We ran r²SCAN on an ordered alloy with Si substituting for 1 of 2 Ge atoms in Ge in Fd-3m (neutral GeSi cell of symmetry F-43m, in shear on (111) along [11-2], other stresses relaxed) and found that its interatomic distance of the most elongated Ge-Si neighbor pair at 38.5% applied shear strain is 2.481 Å.